DFT results

## Ni3Pb (P63/mmc)
r2SCAN meta-GGA results
formation energy from the elements: 0.17 eV per atom

## Cs3CuF6 (P-1)
LDA+U results
theoretical E_gap: 1.57 eV